Calculated properties

Calculations on gaseous Ti(OtBu)4 (name: tetrakis(tert-butoxo)titanium) with G0W0@ωB97X-D3(BJ)//ωB97X-D3(BJ) (remark: not checked against measurements) yield a binding energy of occupied level 7 (counted from the highest, with levels of like energy grouped) of 12.5 eV, a binding energy of occupied level 8 (counted from the highest, with levels of like energy grouped) of 13.0 eV, a binding energy of occupied level 9 (counted from the highest, with levels of like energy grouped) of 13.0 eV, a binding energy of occupied level 10 (counted from the highest, with levels of like energy grouped) of 13.2 eV, a binding energy of occupied level 11 (counted from the highest, with levels of like energy grouped) of 13.9 eV and a binding energy of occupied level 12 (counted from the highest, with levels of like energy grouped) of 14.0 eV.

With G0W0@ωB97X-D3(BJ)//ωB97X-D3(BJ), we obtain for gaseous V(SH)2 (name: bis(sulfanyl)vanadium) (remark: not checked against measurements) a binding energy of occupied level 7 (counted from the highest, with levels of like energy grouped) of 10.0 eV, a binding energy of occupied level 8 (counted from the highest, with levels of like energy grouped) of 11.2 eV, a binding energy of occupied level 9 (counted from the highest, with levels of like energy grouped) of 11.7 eV, a binding energy of occupied level 10 (counted from the highest, with levels of like energy grouped) of 13.7 eV, a binding energy of occupied level 11 (counted from the highest, with levels of like energy grouped) of 14.0 eV and a binding energy of occupied level 12 (counted from the highest, with levels of like energy grouped) of 21.7 eV.

Calculations on gaseous GaMe2(AsH3) (name: (arsine)dimethylgallium) with G0W0@ωB97X-D3(BJ)//ωB97X-D3(BJ) (remark: not checked against measurements) yield a binding energy of occupied level 7 (counted from the highest, with levels of like energy grouped) of 13.5 eV, a binding energy of occupied level 8 (counted from the highest, with levels of like energy grouped) of 13.6 eV, a binding energy of occupied level 9 (counted from the highest, with levels of like energy grouped) of 13.9 eV, a binding energy of occupied level 10 (counted from the highest, with levels of like energy grouped) of 13.9 eV, a binding energy of occupied level 11 (counted from the highest, with levels of like energy grouped) of 21.2 eV and a binding energy of occupied level 12 (counted from the highest, with levels of like energy grouped) of 21.4 eV.

With G0W0@ωB97X-D3(BJ)//ωB97X-D3(BJ), we obtain for gaseous NiMe (name: methylnickel) (remark: not checked against measurements) a binding energy of occupied level 7 (counted from the highest, with levels of like energy grouped) of 10.6 eV, a binding energy of occupied level 8 (counted from the highest, with levels of like energy grouped) of 11.5 eV, a binding energy of occupied level 9 (counted from the highest, with levels of like energy grouped) of 13.4 eV, a binding energy of occupied level 10 (counted from the highest, with levels of like energy grouped) of 13.4 eV and a binding energy of occupied level 11 (counted from the highest, with levels of like energy grouped) of 21.2 eV.

With G0W0@ωB97X-D3(BJ)//ωB97X-D3(BJ), we obtain for gaseous Pt(CO)3(NH3) (name: amminetricarbonylplatinum) (remark: not checked against measurements) a binding energy of occupied level 7 (counted from the highest, with levels of like energy grouped) of 17.6 eV, a binding energy of occupied level 8 (counted from the highest, with levels of like energy grouped) of 18.7 eV, a binding energy of occupied level 9 (counted from the highest, with levels of like energy grouped) of 19.0 eV, a binding energy of occupied level 10 (counted from the highest, with levels of like energy grouped) of 28.6 eV and a binding energy of occupied level 11 (counted from the highest, with levels of like energy grouped) of 34.5 eV.

Calculations on gaseous GeCl3(NSi2H6) (name: trichloro(disilylamino)germane) with G0W0@ωB97X-D3(BJ)//ωB97X-D3(BJ) yield a binding energy of occupied level 7 (counted from the highest, with levels of like energy grouped) of 12.7 eV, a binding energy of occupied level 8 (counted from the highest, with levels of like energy grouped) of 13.0 eV, a binding energy of occupied level 9 (counted from the highest, with levels of like energy grouped) of 13.6 eV, a binding energy of occupied level 10 (counted from the highest, with levels of like energy grouped) of 13.7 eV, a binding energy of occupied level 11 (counted from the highest, with levels of like energy grouped) of 14.8 eV and a binding energy of occupied level 12 (counted from the highest, with levels of like energy grouped) of 15.0 eV.

Calculations on gaseous TiCp2Cl2 (name: dichlorobis(cyclopentadienyl)titanium) with G0W0@ωB97X-D3(BJ)//ωB97X-D3(BJ) (remark: not checked against measurements) yield a binding energy of occupied level 7 (counted from the highest, with levels of like energy grouped) of 10.9 eV, a binding energy of occupied level 8 (counted from the highest, with levels of like energy grouped) of 11.3 eV, a binding energy of occupied level 9 (counted from the highest, with levels of like energy grouped) of 11.4 eV, a binding energy of occupied level 10 (counted from the highest, with levels of like energy grouped) of 13.6 eV, a binding energy of occupied level 11 (counted from the highest, with levels of like energy grouped) of 13.6 eV and a binding energy of occupied level 12 (counted from the highest, with levels of like energy grouped) of 14.2 eV.

With G0W0@ωB97X-D3(BJ)//ωB97X-D3(BJ), we obtain for gaseous InMe(dmae) (name: (2-dimethylaminoethoxo)(methyl)indium) (remark: not checked against measurements) a binding energy of occupied level 7 (counted from the highest, with levels of like energy grouped) of 11.1 eV, a binding energy of occupied level 8 (counted from the highest, with levels of like energy grouped) of 11.5 eV, a binding energy of occupied level 9 (counted from the highest, with levels of like energy grouped) of 12.9 eV, a binding energy of occupied level 10 (counted from the highest, with levels of like energy grouped) of 13.2 eV, a binding energy of occupied level 11 (counted from the highest, with levels of like energy grouped) of 13.4 eV and a binding energy of occupied level 12 (counted from the highest, with levels of like energy grouped) of 13.5 eV.

With G0W0@ωB97X-D3(BJ)//ωB97X-D3(BJ), we obtain for gaseous TaOCl2 (name: dichlorooxotantalum) (remark: not checked against measurements) a binding energy of occupied level 7 (counted from the highest, with levels of like energy grouped) of 13.6 eV, a binding energy of occupied level 8 (counted from the highest, with levels of like energy grouped) of 14.1 eV, a binding energy of occupied level 9 (counted from the highest, with levels of like energy grouped) of 14.5 eV, a binding energy of occupied level 10 (counted from the highest, with levels of like energy grouped) of 25.3 eV and a binding energy of occupied level 11 (counted from the highest, with levels of like energy grouped) of 28.1 eV.

Calculations on gaseous ZrCpMe (name: (cyclopentadienyl)(methyl)zirconium) with G0W0@ωB97X-D3(BJ)//ωB97X-D3(BJ) (remark: not checked against measurements) yield a binding energy of occupied level 7 (counted from the highest, with levels of like energy grouped) of 13.3 eV, a binding energy of occupied level 8 (counted from the highest, with levels of like energy grouped) of 13.6 eV, a binding energy of occupied level 9 (counted from the highest, with levels of like energy grouped) of 13.9 eV, a binding energy of occupied level 10 (counted from the highest, with levels of like energy grouped) of 17.7 eV, a binding energy of occupied level 11 (counted from the highest, with levels of like energy grouped) of 18.2 eV and a binding energy of occupied level 12 (counted from the highest, with levels of like energy grouped) of 20.5 eV.

Calculations on gaseous CF3O (name: trifluoromethoxy radical) with G0W0@ωB97X-D3(BJ)//ωB97X-D3(BJ) (remark: not checked against measurements) yield a binding energy of occupied level 7 (counted from the highest, with levels of like energy grouped) of 17.9 eV, a binding energy of occupied level 8 (counted from the highest, with levels of like energy grouped) of 18.3 eV, a binding energy of occupied level 9 (counted from the highest, with levels of like energy grouped) of 20.1 eV, a binding energy of occupied level 10 (counted from the highest, with levels of like energy grouped) of 20.7 eV, a binding energy of occupied level 11 (counted from the highest, with levels of like energy grouped) of 21.6 eV and a binding energy of occupied level 12 (counted from the highest, with levels of like energy grouped) of 24.1 eV.

With G0W0@ωB97X-D3(BJ)//ωB97X-D3(BJ), we obtain for gaseous Ag(CNMe) (name: (methyl isocyanide)silver) (remark: not checked against measurements) a binding energy of occupied level 7 (counted from the highest, with levels of like energy grouped) of 13.4 eV, a binding energy of occupied level 8 (counted from the highest, with levels of like energy grouped) of 13.9 eV, a binding energy of occupied level 9 (counted from the highest, with levels of like energy grouped) of 17.1 eV, a binding energy of occupied level 10 (counted from the highest, with levels of like energy grouped) of 19.2 eV, a binding energy of occupied level 11 (counted from the highest, with levels of like energy grouped) of 25.6 eV and a binding energy of occupied level 12 (counted from the highest, with levels of like energy grouped) of 30.5 eV.